r2SCAN+rVV10 run on Tl3(CO3)Cl in #194 finished: ΔE_f = -1.20 eV/atom